ThPd2Si2 in I4/mmm / r²SCAN / energy of formation: -0.96 eV per atom
KBaScGe2O7 in P-1 / r²SCAN / energy of formation: -2.59 eV per atom